Simulation summary

Within r²SCAN, Co₈RhPt in P4/m ((001)-plane biaxial strain: +3%) is found to have a density of electronic states g(E) within roughly 0.2 eV on either side of the Fermi level of 0.862 states/eV per atom, a spin polarisation of the electronic states near the Fermi level of -68.34 %, a maximum atom-resolved spin moment of 2.000 Bohr magnetons and an average in-plane stress (σxx + σyy)/2 (tensile > 0) of 3.112 GPa.

Within r²SCAN, ZrTa₄C₄ in I4/m is found to have a mean atomic volume of 12.7 Å^3/atom.

Ta₃TiSi₂C₆ in P3m1 was studied in MACE-MPA-0 (machine-learned potential), where its formation energy from the elements equals -0.05 eV per atom.

CI₃F in Pnma (6 GPa) was studied in LDA (remark: doubtful), where its CBM effective mass equals 1.18 m₀.

AgTa in P4/nmm was studied in PBEsol, where its formation energy from the elements equals 0.26 eV per atom.

AlPtW₆ in Pm3̄ was studied in r2SCAN+SOC (remark: doubtful), where its density of electronic states g(E) within roughly 0.2 eV on either side of the Fermi level equals 0.406 states/eV per atom.

Within PBEsol, In₅SbAlP₇ in R3m is found to have a formation energy from the elements of -0.11 eV per atom.

Sb4Se3 in R-3m was studied in r2SCAN+D3(BJ), where its compression modulus equals 36 GPa.